Calculated properties

| Formula | System | Functional | Remark | Shortest bond length Ge-Ge [Å] | Longest bond length Ge-Ge [Å] | Bond length Ge-Si (to the adsorbate) [Å] |
|---|---|---|---|---|---|---|
| clean Ge(100)-p(2×2) surface with asymmetric dimers | surface Ge atom (bonded to 3 Ge, and to Si of the adsorbate; 0.4 Å below the adsorbate-free surface's top heavy atom) beside reacted trisilylamine (split into H8NSi3 (on Ge) and H (on Ge)), coverage 0.78 per nm² | r2SCAN+rVV10 | other products may be lower | 2.46 | 2.51 | 2.39 |